Simulation summary

Calculations on ordered ScSe0.5Te0.5 (R-3m, No. 166) with LDA yield a formation energy of -1.5 eV/atom.
Calculations on ZrPd2In (P63/mmc, No. 194) with PET-OMAD-S (machine-learned potential) yield a formation energy of -0.7 eV/atom.
With PET-OMAD-S+D3(BJ) (machine-learned potential), we obtain for RbIBr2 (R-3m) a formation energy of -1.3 eV/atom.
Calculations on ZrRhAs (F-43m) with PBEsol yield a formation energy of -1.0 eV/atom.
Calculations on ordered In0.75Ga0.25Sb (I-42m, No. 121) with SCAN (remark: doubtful: it includes the strain energy of another functional's geometry) yield a formation energy of -0.2 eV/atom.
With HSE06, we obtain for Zr2HfGa5 (I4mm) (remark: doubtful: it includes the strain energy of another functional's geometry) a formation energy of -0.5 eV/atom.
With HSE06, we obtain for CaZnGe (P4/nmm, No. 129) a formation energy of -0.5 eV/atom.
Calculations on CsCaCuSe2 (Cmme, No. 67) with PET-OMat-S (machine-learned potential) yield a formation energy of -1.1 eV/atom.
With SevenNet-0 (machine-learned potential), we obtain for AlIn3O4F4 (P3m1) a formation energy of -2.2 eV/atom.
With rVV10, we obtain for Na2RuBr6 (R-3, No. 148) a formation energy of -1.1 eV/atom.
With WC, we obtain for LiYTe2 (I41/amd) (remark: doubtful: it includes the strain energy of another functional's geometry) a formation energy of -1.3 eV/atom.
With LDA, we obtain for MgSbO3 (R-3, No. 148) (remark: doubtful: it includes the strain energy of another functional's geometry) a formation energy of -2.2 eV/atom.